Simulation summary

| Crystal | Symmetry | System | Functional | Remark | Result |
|---|---|---|---|---|---|
| ScRuGe (scandium ruthenium germanide) | P-62m, no. 189 | -2.4% (0001) biaxial strain | DFT (r2SCAN) | doubtful | density of states within about 0.2 eV of the Fermi level 0.347 states/eV per atom; energy relative to the unstrained cell 15.92 meV/atom |
| IrTe2 | C2/m | - | DFT (r2SCAN) | - | density of states within about 0.2 eV of the Fermi level 0.194 states/eV per atom |
| CoFe | P-6m2 | - | r2SCAN+rVV10 | doubtful: a missing or small moment may come from starting with too little spin, or none | density of states within about 0.2 eV of the Fermi level 1.664 states/eV per atom; mean Fermi velocity 2.645 10⁵ m/s |
| VTi3Si2Ge2 | Pm, no. 6 | +2.4% (010) biaxial strain, out-of-plane dimension fixed | LAK | - | density of states within about 0.2 eV of the Fermi level 0.504 states/eV per atom |
| Mo4IrPt3 intermetallic | Pmm2, no. 25 | -2.25% (001) biaxial strain | PW91 | - | density of states within about 0.2 eV of the Fermi level 0.535 states/eV per atom |
| PtZnGe2 (platinum zinc germanide) | P-3m1, no. 164 | - | DFT (PBEsol) | - | density of states within about 0.2 eV of the Fermi level 0.421 states/eV per atom; mean Fermi velocity 7.511 10⁵ m/s |
| Cu2AuSn intermetallic | Fm-3m, no. 225 | fixed Cu2CoSn cell | DFT (PBEsol) | - | density of states within about 0.2 eV of the Fermi level 0.201 states/eV per atom; mean Fermi velocity 12.78 10⁵ m/s |
| Sc3PbC | Pm-3m | +0.75% biaxial strain in the (001) plane | DFT (PBE) | - | density of states within about 0.2 eV of the Fermi level 0.534 states/eV per atom; energy relative to the unstrained cell 1.484 meV/atom; mean in-plane stress, positive in tension 1.685 GPa |
| TiN (titanium nitride) | - | - | r2SCAN+SOC | - | density of states within about 0.2 eV of the Fermi level 0.406 states/eV per atom; mean Fermi velocity 7.306 10⁵ m/s |
| Cr2Tl intermetallic | I4/mmm, no. 139 | +1.5% uniaxial deformation along [001] | DFT (PBE) | - | density of states within about 0.2 eV of the Fermi level 0.978 states/eV per atom; mean Fermi velocity 2.875 10⁵ m/s; energy relative to the unstrained cell 0.495 meV/atom; uniaxial stress, positive in tension 0.757 GPa |
| ordered Cd0.25Mg0.75O | P4mm, no. 99 | - | PBE+D3 | doubtful | density of states within about 0.2 eV of the Fermi level 0.027 states/eV per atom |
| HfWN2 | P-6m2 | - | LAK | - | density of states within about 0.2 eV of the Fermi level 0.299 states/eV per atom |
| Fe2Au3Ni3 intermetallic | P-4m2, no. 115 | - | SCAN | - | density of states within about 0.2 eV of the Fermi level 0.838 states/eV per atom; spin polarisation near the Fermi level -68.25 %; largest spin moment on one atom 3.359 μB |
| ZnNiBi2 intermetallic | P-3m1, no. 164 | - | DFT (PBE) | - | density of states within about 0.2 eV of the Fermi level 0.458 states/eV per atom; mean Fermi velocity 6.235 10⁵ m/s |
| WRuP2Cl2 | P-6m2 | - | DFT (r2SCAN) | - | density of states within about 0.2 eV of the Fermi level 0.441 states/eV per atom |
| Hg2Ga2Se3Te | P3m1, no. 156 | - | DFT (LDA) | - | density of states within about 0.2 eV of the Fermi level 0.275 states/eV per atom |
| TiS2 (titanium sulfide) | P63mc, no. 186 | - | DFT (LDA) | - | density of states within about 0.2 eV of the Fermi level 0.217 states/eV per atom |
| PtPdNi2Si2 (platinum palladium nickel silicide) | P3m1, no. 156 | - | revPBE | - | density of states within about 0.2 eV of the Fermi level 0.400 states/eV per atom |
| MnFeTe2 | P-3m1 | -0.5% biaxial strain in the (0001) plane | DFT (PBEsol) | - | density of states within about 0.2 eV of the Fermi level 0.598 states/eV per atom; spin polarisation near the Fermi level 2.23 %; largest spin moment on one atom 3.399 μB; energy relative to the unstrained cell 0.537 meV/atom; mean in-plane stress, positive in tension -0.775 GPa |
| TaNbCN | Cm, no. 8 | at 6 GPa | DFT (r2SCAN) | - | density of states within about 0.2 eV of the Fermi level 0.497 states/eV per atom; mean Fermi velocity 3.531 10⁵ m/s |
| InSe (indium selenide) | P63mc, no. 186 | - | DFT (PBE) | - | density of states within about 0.2 eV of the Fermi level 0.428 states/eV per atom; energy relative to the I4/mcm structure 105.1 meV/atom |
| Hf2TiMoSi4 (hafnium titanium molybdenum silicide) | Pmmm, no. 47 | at 12 GPa | DFT (PBE) | - | density of states within about 0.2 eV of the Fermi level 0.612 states/eV per atom |
| PbSnSbBi | R3m, no. 160 | - | DFT (PBE) | - | density of states within about 0.2 eV of the Fermi level 0.538 states/eV per atom; mean Fermi velocity 6.480 10⁵ m/s |
| NiIn4 intermetallic | I4/mmm, no. 139 | - | DFT (PBE) | - | density of states within about 0.2 eV of the Fermi level 0.481 states/eV per atom |
| C15 MgZn2 | Fd-3m, no. 227 | -3% (001) biaxial strain | DFT (PBE) | - | density of states within about 0.2 eV of the Fermi level 0.246 states/eV per atom; mean in-plane stress, positive in tension -4.776 GPa |
| ZrTiAs2Br2 | - | nanosheet | DFT (PBEsol) | doubtful | density of states within about 0.2 eV of the Fermi level 0.352 states/eV per atom |
| Sr2SnRuO6 (strontium tin ruthenium oxide) | I4/m, no. 87 | - | DFT (LDA) | - | density of states within about 0.2 eV of the Fermi level 0.508 states/eV per atom; spin polarisation near the Fermi level -93.43 %; largest spin moment on one atom 1.369 μB |
| TaMoGeSi3 | Amm2, no. 38 | - | DFT (r2SCAN) | - | density of states within about 0.2 eV of the Fermi level 0.248 states/eV per atom |
| HfMo2 intermetallic | Fd-3m, no. 227 | - | PW91 | - | density of states within about 0.2 eV of the Fermi level 0.527 states/eV per atom |
| Fe2GeO | Cmmm | - | DFT (PBEsol) | - | density of states within about 0.2 eV of the Fermi level 0.748 states/eV per atom; mean Fermi velocity 2.592 10⁵ m/s; spin polarisation near the Fermi level -37.37 %; largest spin moment on one atom 2.445 μB |
| ordered BiTe0.25Se0.75 | R-3m, no. 166 | +2% (0001) biaxial strain | DFT (PBEsol) | - | density of states within about 0.2 eV of the Fermi level 0.536 states/eV per atom; energy relative to the unstrained cell 5.979 meV/atom; mean in-plane stress, positive in tension 1.711 GPa |
| ReZn intermetallic | Pm-3m, no. 221 | - | WC | - | density of states within about 0.2 eV of the Fermi level 0.802 states/eV per atom; mean Fermi velocity 5.867 10⁵ m/s |